Simulation summary

B2 cobalt monosilicide; DFT (PBE); near-Fermi-level density of states (DOS, window half-width ≈ 0.2 eV): 0.855 states/eV per atom; near-E_F spin polarization: -56.06 %; largest atomic spin magnetic moment: 0.582 μB; total energy with respect to the P213 structure: 209.8 meV per atom
rhombohedral aluminum carbide; DFT (PBEsol); lattice constant a: 3.339 Å; lattice constant c: 24.99 Å; D_calc: 2.973 g cm⁻³; mean distance to the closest neighbouring atom: 1.966 Å; distance from aluminum to the closest atom in its first coordination shell: 1.920 Å; first-shell Al bond distance (max.): 2.170 Å; vs experiment: a = 3.33, c = 24.94 Å (D71), density = 2.95 g/cm³ (D71)
Mg5STe4 in R3m; DFT (PBE); E_f: -0.9 eV per atom
Cd3PSb in Cmme; DFT (PBE); E_f: 0.1 eV per atom